First-principles data

compound & case & method & remark & energy of the proposed path's top above the separately adsorbed products [eV] \\
\hline
MoF$_6$* → MoF$_5$* + F* on Mo(110) with 7.1 × 10¹⁴ F atoms/cm² present beforehand & 1.12 nm² cell & optB88-vdW//rev-vdW-DF2 & the same calculation in rev-vdW-DF2 missed its lab check on clean surfaces' barriers; the layer rearranges into a higher form than its reference, and a lower one may exist; it may split as it lands; no saddle, as the path falls straight to the products; further bonds break past the saddle & 1.54 \\
reaction O2* → 2 O* on Ru(0001) precovered with 2.9 tmm per nm² & 1.02 nm² cell, tmm: trimethylenemethane & r2SCAN+rVV10//rev-vdW-DF2 & the same calculation in rev-vdW-DF2 missed its lab check on clean surfaces' barriers; no saddle, as the path falls straight to the products; the top lies below the separated reactants or products & 3.66 \\